Simulation summary

[GGA-PBEsol] fcc Co, (111)-oriented surface, film thickness 6.1 Å: magnetic moment per atom = 1.7 μ_B/atom
[GGA-PBE] ZrSiTe (space group P4/nmm, no. 129), (100)-oriented surface, film thickness 9.2 Å: work function φ = 4.4 eV
[GGA-PBE] Li2Sb2Se3S (space group Pm, no. 6) (remark: doubtful: the cell and its end members may not have kept one structure): enthalpy of mixing ΔH_mix from the P21/m end members LiSbS2 and LiSbSe2 = 10.53 meV atom⁻¹
[DFT-LDA] Mo3Sn, (0001) slab, about 9 Å thick, with silicon in place of the outermost tin: density of states within about 0.2 eV of the Fermi energy = 0.530 states/eV per atom
[MACE-MPA-0 (machine-learned potential)] Ni2GaAs (space group Pmc21, no. 26): G_H = 46.63 GPa, Hill-averaged Young's modulus = 122.4 GPa
[GGA-PBE] hexagonal close-packed Re (remark: doubtful): mean Fermi speed = 5.069 10⁵ m/s
[PET-OMat-S (machine-learned potential)] Hf3ZrNb2C3N3 (space group Pm): bulk modulus B_0 = 247 GPa
[GGA-PBEsol] NaYF4, (11-20) slab, slab thickness ca. 8 Å, Miller indices {110} in the underlying cubic lattice, Sb substitution at the outermost Y positions: IP = 6.5 eV
[optB86b-vdW] L11 NiCu: magnetic moment per atom = 0.1 μ_B/atom
[rVV10] Mg3Al2N4 (space group C2/c, no. 15), neutral Mg monovacancy (6-fold site), cell size N_atoms = 36 (remark: doubtful: the moment doesn't fit the electron count, so bands are partly filled on this k-mesh): net spin magnetisation per cell = 0.743 Bohr magnetons, highest spin magnetic moment among all atomic sites = 0.093 Bohr magnetons
[GGA-PBEsol] InGaN2 (space group P-4m2, no. 115): a-axis length = 3.336 Å, unit-cell edge length c = 4.784 Å
[HSEsol] bulk Janus 3R-MoSSe, two-dimensional (2D) nanosheet, 2-layer slab (remark: doubtful): EA = 4.8 eV